compound  case  functional  remark  result
hydrogenated amorphous silicon (a-Si:H) containing 10% hydrogen (H12Si108 supercell)  reaction Si-Si + CH3OH → Si-OCH3 + H-Si of one molecule with one Si-Si bond, at one 2.29 Å bond picked as typical, with the attacked Si bonded to 2 H and 2 Si, and the leaving Si to 4 Si at angles of 101°, 103° and 132° to the bond  PBE0-D3(BJ) on r2SCAN+rVV10 geometries  barely checked against measurements; a learned potential made the glass; other bonds change too; some cells of the glass have a lower form; probably about 0.2 eV too low, to judge by coupled cluster on molecules; the highest of 2 saddles; the attacked bond doesn't fully break; a higher saddle may lie on the way  transition-state energy (relative to the free gas and the empty glass) 2.56 eV
porous carbon-doped oxide (SiCOH) with a methyl-to-silicon ratio of 2:3 (Si27C18O45H54 supercell)  reaction Si-CH3 + H2S → Si-SH + CH4 of one molecule with one Si-CH3 bond, at one 1.84 Å bond picked as typical, with the attacked Si bonded to O at 1.62, O at 1.62, O at 1.64 and C at 1.84 Å, and the leaving C to H at 1.09, H at 1.09, H at 1.09 and Si at 1.84 Å at angles of 111°, 111° and 111° to the bond  r2SCAN on r2SCAN+rVV10 geometries  barely checked against measurements; the glass is a bond-switching model; probably about 0.2 eV too low, to judge by coupled cluster on molecules  transition-state energy (relative to the free gas and the empty glass) 2.45 eV; activation barrier (from the molecule's lowest state beside the bond) 2.59 eV
amorphous La2Si2O7 network  reaction La-O + H2S → La-SH + H-O of one molecule with one La-O bond, at one 2.64 Å bond picked for a low transition state and for a low product, with the attacked La bonded to 9 O, and the leaving O to 3 La at angles of 95° and 138° to the bond  rev-vdW-DF2 on r2SCAN+rVV10 geometries  barely checked against measurements; a learned potential made the glass; other bonds change too; probably about 0.2 eV too low, to judge by coupled cluster on molecules; the search is unsure in glasses with a metal; the attacked bond doesn't fully break  transition-state energy (relative to the free gas and the empty glass) -0.36 eV; activation barrier (from the molecule's lowest state beside the bond) 0.17 eV
amorphous SiBCN with 8 at.% H (Si28B24N54C8H10 model)  reaction Si-N + CH3OH → Si-OCH3 + H-N of one molecule with one Si-N bond, at one 1.75 Å bond picked as typical, with the attacked Si bonded to 4 N, and the leaving N to 3 Si at angles of 99° and 125° to the bond  r2SCAN+rVV10  barely checked against measurements; the glass is a bond-switching model; other bonds change too; this glass's gap and easiest reactions may be those of defects; probably about 0.2 eV too low, to judge by coupled cluster on molecules; the attacked bond doesn't fully break  transition-state energy (relative to the free gas and the empty glass) 2.99 eV; activation barrier (from the molecule's lowest state beside the bond) 3.95 eV
amorphous TiO2 network  reaction Ti-O + CH3OH → Ti-OCH3 + H-O of one molecule with one Ti-O bond, mean over 3 typical bonds  r2SCAN on r2SCAN+rVV10 geometries  barely checked against measurements; a learned potential made the glass; probably about 0.2 eV too low, to judge by coupled cluster on molecules; the search is unsure in glasses with a metal; at some sites the attacked bond doesn't fully break; at some sites a higher saddle may lie on the way  transition-state energy (relative to the free gas and the empty glass) 4.14 eV
amorphous As2Se3 network  reaction As-Se + H2 → As-H + H-Se of one molecule with one As-Se bond, at one 2.46 Å bond picked as typical, with the attacked As bonded to 3 Se, and the leaving Se to 1 Se and 1 As at an angle of 108° to the bond  r2SCAN on r2SCAN+rVV10 geometries  barely checked against measurements; a learned potential made the glass; other bonds change too; probably about 0.2 eV too low, to judge by coupled cluster on molecules  transition-state energy (relative to the free gas and the empty glass) 1.97 eV; activation barrier (from the molecule's lowest state beside the bond) 1.34 eV
NH2/NH-terminated β-Si3N4(0001) (6.0 NH2/nm², 6.0 NH/nm²)  etch step (*N)2(*NH)Si(OH) + HCl(g) → (*N)2(*NH)SiCl + H2O(g) (HCl replacing OH), 1.50 nm² cell  HSE06-D3(BJ)//r2SCAN+rVV10 with a ωB97M-V cluster correction  r2SCAN+rVV10 missed its lab check on barriers; a higher saddle may lie on the way  transition-state energy (relative to the separated reactants) 1.50 eV; reverse barrier (from the adsorbed products) 1.65 eV
Si0.5Ge0.5(100)-(2×1) with one Cl per dimer atom  etch step (*Ge)(*Si)GeCl2 + Cl(g) → (*Si)GeCl3 + *Ge• (Cl• breaking the Ge-Ge back bond; once the site has reacted with 1 Cl2), at a site where one Ge atom starts bonded to Cl at 2.18, Cl at 2.27, Si at 2.44, Ge at 2.53 Å, 1.22 nm² cell  HSE06-D3(BJ)//r2SCAN+rVV10 with a ωB97M-V cluster correction  r2SCAN+rVV10 missed its lab check on barriers; includes the strain of a crowded layer; one random arrangement of the alloy; semilocal DFT tends to lower or remove radicals' barriers; the saddle may be that of another motion; without the halogen atom's spin-orbit coupling  transition-state energy (relative to the separated reactants) -0.12 eV
organosilicate glass (SiCOH) with one methyl group to three Si (modelled as Si30C10O55H30)  reaction Si-O + HBr → Si-Br + H-O of one molecule with one Si-O bond, at one 1.62 Å bond picked for a low transition state, with the attacked Si bonded to 4 O, and the leaving O to 2 Si at an angle of 122° to the bond  rev-vdW-DF2 on r2SCAN+rVV10 geometries  barely checked against measurements; the glass is a bond-switching model; probably about 0.2 eV too low, to judge by coupled cluster on molecules; the attacked bond doesn't fully break  transition-state energy (relative to the free gas and the empty glass) 0.69 eV; activation barrier (from the molecule's lowest state beside the bond) 1.16 eV
amorphous SiOCN with 11% H (modelled as Si40O40N18C10H14)  reaction Si-N + HBr → Si-Br + H-N of one molecule with one Si-N bond, lowest found in a search over such bonds  r2SCAN on r2SCAN+rVV10 geometries  barely checked against measurements; the glass is a bond-switching model; probably about 0.2 eV too low, to judge by coupled cluster on molecules; the attacked bond doesn't fully break  transition-state energy (relative to the free gas and the empty glass) 0.38 eV
Si46N32C26H28 model of a-SiCN:H at 21 at% H  reaction Si-H + HCl → Si-Cl + H2 of one molecule with one Si-H bond, at one 1.5 Å bond picked as typical, with the attacked Si bonded to H at 1.50, C at 1.82, C at 1.84 and C at 1.88 Å, and the leaving H to 1 Si  PBE0-D3(BJ) on r2SCAN+rVV10 geometries  barely checked against measurements; the glass is a bond-switching model; other bonds change too; this glass's gap and easiest reactions may be those of defects; probably about 0.2 eV too low, to judge by coupled cluster on molecules  transition-state energy (relative to the free gas and the empty glass) 1.26 eV; activation barrier (from the molecule's lowest state beside the bond) 0.61 eV
a-Si2N2O (1.7 NH2 nm⁻², 3.4 OH nm⁻², 3.4 NH nm⁻²)  etch step (*N)(*O)2SiF + HCl(g) → (*N)(*O)SiClF + *OH (HCl breaking the Si-O back bond), at the Si that starts bonded to F at 1.59, O at 1.62, O at 1.62 and N at 1.70 Å, whose 1.62 Å bond breaks, 1.18 nm² cell  rev-vdW-DF2//r2SCAN+rVV10  r2SCAN+rVV10 missed its lab check on barriers; its edge-sharing tetrahedra may be unusually reactive; one patch of a glass that a learned potential made; one site of one small amorphous model; the surface is metastable, as it has a lower form  transition-state energy (relative to the separated reactants) 0.64 eV; reverse barrier 0.47 eV
borophosphosilicate glass with a 3:2:14 molar ratio of boron to phosphorus to silicon (model composition Si28B6P4O75)  reaction B-O + HBr → B-Br + H-O of one molecule with one B-O bond, at one 1.36 Å bond picked as typical, with the attacked B bonded to 3 O, and the leaving O to 1 B and 1 Si at an angle of 137° to the bond  r2SCAN on r2SCAN+rVV10 geometries  barely checked against measurements; the glass is a bond-switching model; probably about 0.2 eV too low, to judge by coupled cluster on molecules; the attacked bond doesn't fully break  transition-state energy (relative to the free gas and the empty glass) 1.52 eV; activation barrier (from the molecule's lowest state beside the bond) 1.04 eV
amorphous Ta2O5 network  reaction Ta-O + CH3OH → Ta-OCH3 + H-O of one molecule with one Ta-O bond, mean over 3 typical bonds  r2SCAN on r2SCAN+rVV10 geometries  barely checked against measurements; a learned potential made the glass; probably about 0.2 eV too low, to judge by coupled cluster on molecules; the search is unsure in glasses with a metal; at some sites the attacked bond doesn't fully break; a higher saddle may lie on the way; the search may have missed a lower form; at some sites it includes a lasting rearrangement of the glass  transition-state energy (relative to the free gas and the empty glass) 2.50 eV
amorphous GeS2 network  reaction Ge-S + NH3 → Ge-NH2 + H-S of one molecule with one Ge-S bond, mean over 3 typical bonds  PBE0-D3(BJ) on r2SCAN+rVV10 geometries  barely checked against measurements; a learned potential made the glass; probably about 0.2 eV too low, to judge by coupled cluster on molecules; at some sites a higher saddle may lie on the way  transition-state energy (relative to the free gas and the empty glass) 1.07 eV
amorphous GeSe network  reaction Ge-Se + HF → Ge-F + H-Se of one molecule with one Ge-Se bond, at one 2.4 Å bond picked as typical, with the attacked Ge bonded to 4 Se, and the leaving Se to 2 Ge at an angle of 98° to the bond  r2SCAN+rVV10  barely checked against measurements; a learned potential made the glass; probably about 0.2 eV too low, to judge by coupled cluster on molecules; the highest of 2 saddles  transition-state energy (relative to the free gas and the empty glass) 1.10 eV; activation barrier (from the molecule's lowest state beside the bond) 1.35 eV